DFT results

crystal, case, method, remark, result
Al(CH3)2Cl adsorbed on Al-terminated θ-CuAl2(001) precovered with 2.2 dimethylaminopropoxide groups per square nanometre, "1.83 nm² cell, dmap: 1-dimethylamino-2-propoxide", rev-vdW-DF2, the surface itself rearranges, net QTAIM charge on the adsorbate -0.01 e; ΔΦ_ads 0.71 eV; highest-frequency harmonic mode of the adsorbate 3016 cm⁻¹
Rh(CO)2 adsorbed on Rh(111) precovered with 2.5 I per nm², 1.57 nm² cell, rev-vdW-DF2, a ligand is bound by another atom than usual, net QTAIM charge on the adsorbate -0.51 e; ΔΦ_ads 0.14 eV; highest-frequency harmonic mode of the adsorbate 1762 cm⁻¹
TiI4 on Al-terminated Al3Ti(110) with 6.4 I atoms per nm² preadsorbed, 1.4 nm² cell, rev-vdW-DF2, the layer has a lower arrangement that the search missed, net QTAIM charge on the adsorbate -0.01 e; ΔΦ_ads -0.03 eV; highest-frequency harmonic mode of the adsorbate 322 cm⁻¹
Ru(C6H6)(chd) adsorbed on Ru(10-15) precovered with 11.8 H per nm², "1.69 nm² cell, chd: 1,3-cyclohexadiene", rev-vdW-DF2, "an adsorbate's ring lies on the surface, and has nearly left its metal", net QTAIM charge on the adsorbate -0.14 e
atomic H adsorbed on Ni/Si-terminated NiSi(111) precovered with 1.3 (EtCp) per nm², 1.54 nm² cell, rev-vdW-DF2, -, net QTAIM charge on the adsorbate -0.64 e; ΔΦ_ads 0.04 eV; highest-frequency harmonic mode of the adsorbate 2011 cm⁻¹
"Cl* on O-precovered, Si-terminated tetragonal WSi2(112) (7.2 O/nm²)", 1.24 nm² cell, rev-vdW-DF2, the surface itself rearranges; the layer rearranges into a lower form than its reference; the layer has a lower arrangement that the search missed; the search may have missed a lower arrangement of the layer; may include a further rebuilding of the surface, net QTAIM charge on the adsorbate -0.74 e; ΔΦ_ads 0.25 eV; highest-frequency harmonic mode of the adsorbate 332 cm⁻¹
SiCl4 adsorbed on Si-terminated PtSi(011) (axes b < a < c) precovered with 3.8 CH2CHCH2 per nm², 1.58 nm² cell, rev-vdW-DF2, -, net QTAIM charge on the adsorbate -0.02 e; ΔΦ_ads 0.00 eV; highest-frequency harmonic mode of the adsorbate 588 cm⁻¹
"Mo(C6H6)2 adsorbed on bare θ-TaN(0001), ending in Ta", "coverage 1.12 per nm², intact", r2SCAN+rVV10, "partly dissociated, with a bond stretched by over 18%; the surface is metastable, as it has a lower form", net atoms-in-molecules (Bader) charge on the adsorbate -2.98 e; change in work function on adsorption (ΔΦ) -1.81 eV
NiCpN adsorbed on Al-terminated NiAl(100), -, rev-vdW-DF2, -, "net QTAIM charge on the adsorbate -4.13 e; ΔWF on adsorption, 1.0 nm² per adsorbate -0.34 eV; highest-frequency harmonic mode of the adsorbate 3026 cm⁻¹"
SiH2Cl2 on the bare GaP(110) surface, "coverage 0.80 per nm², intact", r2SCAN+rVV10, "at best metastable, as a reacted form is lower in r2SCAN+rVV10", net atoms-in-molecules (Bader) charge on the adsorbate 0.01 e; change in vacuum level on adsorption -0.67 eV
NH3 on Mo(321) with 9.0 preadsorbed CO per nm², 1.11 nm² cell, rev-vdW-DF2, the layer has a lower arrangement that the search missed; the search may have missed a lower arrangement of the layer, net QTAIM charge on the adsorbate 0.17 e; ΔΦ_ads -0.67 eV; highest-frequency harmonic mode of the adsorbate 3398 cm⁻¹
SiH2SiH2 on Si-terminated Mo3Si(110) with 5.9 O atoms per nm² preadsorbed, 1.35 nm² cell, rev-vdW-DF2, an adsorbate has partly split, net QTAIM charge on the adsorbate -0.10 e; ΔΦ_ads -0.23 eV; highest-frequency harmonic mode of the adsorbate 2156 cm⁻¹
Al(CH3)2 adsorbed on Al/Sc-terminated Al3Sc(111) precovered with 8.6 CH3 per nm², 1.16 nm² cell, rev-vdW-DF2, -, net QTAIM charge on the adsorbate -0.01 e; ΔΦ_ads 0.13 eV; highest-frequency harmonic mode of the adsorbate 3040 cm⁻¹
CH3NHCH2 on Co/Si-terminated CoSi2(110), -, rev-vdW-DF2, -, "net QTAIM charge on the adsorbate -0.68 e; ΔWF on adsorption, 1.21 nm² per adsorbate -0.82 eV; highest-frequency harmonic mode of the adsorbate 3170 cm⁻¹"
Al(CH3)2 on Al-terminated Al3Ta(110) with 7.2 Br atoms per nm² preadsorbed, 1.4 nm² cell, rev-vdW-DF2, the surface itself rearranges; the layer has a lower arrangement that the search missed; may include a further rebuilding of the surface, net QTAIM charge on the adsorbate 0.81 e; ΔΦ_ads -0.29 eV; highest-frequency harmonic mode of the adsorbate 3026 cm⁻¹
CH3CC adsorbed on Si-terminated MnP-type RhSi(011) (axes b < a < c) precovered with 15.2 Si per nm², 1.58 nm² cell, rev-vdW-DF2, -, net QTAIM charge on the adsorbate -2.86 e; ΔΦ_ads -0.05 eV; highest-frequency harmonic mode of the adsorbate 2982 cm⁻¹
cyclo[CH2CH2CHCHCH2CHCHCH] adsorbed on Al/Cu-terminated η2-CuAl(001) (axes b < c < a), -, rev-vdW-DF2, -, "net QTAIM charge on the adsorbate -1.86 e; ΔWF on adsorption, 1.23 nm² per adsorbate -0.11 eV; highest-frequency harmonic mode of the adsorbate 3012 cm⁻¹"
atomic Br adsorbed on Al-terminated γ-TiAl(110) precovered with 7.3 Br per nm², 1.37 nm² cell, rev-vdW-DF2, the surface itself rearranges; an adsorbed state may be short-lived; the layer has a lower arrangement that the search missed; may include a further rebuilding of the surface, net QTAIM charge on the adsorbate -0.74 e; ΔΦ_ads 0.03 eV; highest-frequency harmonic mode of the adsorbate 183 cm⁻¹
OH on Al-terminated RuAl(100) with 13.0 O atoms per nm² preadsorbed, 1.07 nm² cell, rev-vdW-DF2, the surface itself rearranges; an adsorbed state may be short-lived; the layer has a lower arrangement that the search missed; may include a further rebuilding of the surface, net QTAIM charge on the adsorbate -0.85 e; ΔΦ_ads 0.11 eV; highest-frequency harmonic mode of the adsorbate 3691 cm⁻¹
Si2Cl6 adsorbed on fluorinated bixbyite In2O3(111) with 3.4 bridging F per nm², "coverage 0.56 per nm², intact", r2SCAN+rVV10, "at best metastable, as a reacted form is lower in r2SCAN+rVV10; a bond of the surface opens", net atoms-in-molecules (Bader) charge on the adsorbate 0.14 e; change in vacuum level on adsorption 0.34 eV
"EtOH adsorbed on GaN(0001), with three Cl for every four top Ga atoms", "coverage 0.95 per nm², intact", r2SCAN+rVV10, the slab has an unscreened polarization field; a bond of the surface opens, net atoms-in-molecules (Bader) charge on the adsorbate 0.05 e; change in vacuum level on adsorption -0.21 eV
Co(acac)2 adsorbed on Co/Si-terminated CoSi(100) precovered with 5.1 CH3 per nm², "1.56 nm² cell, acac: acetylacetonate", rev-vdW-DF2, -, net QTAIM charge on the adsorbate -0.05 e; ΔΦ_ads 0.05 eV; highest-frequency harmonic mode of the adsorbate 3104 cm⁻¹
cyclo[CCCH2CH2CCCH2CH2]* on Ir(100), -, rev-vdW-DF2, -, "net QTAIM charge on the adsorbate -0.60 e; ΔWF on adsorption, 1.19 nm² per adsorbate -0.92 eV; highest-frequency harmonic mode of the adsorbate 3011 cm⁻¹"
"atomic H on Ni2Si(100) (δ phase, axes b < a < c, Ni-terminated) precovered with 8.6 SiCl per square nanometre", 1.05 nm² cell, rev-vdW-DF2, an adsorbed state may be short-lived; the layer has a lower arrangement that the search missed, net QTAIM charge on the adsorbate -0.34 e; ΔΦ_ads -0.03 eV; highest-frequency harmonic mode of the adsorbate 1597 cm⁻¹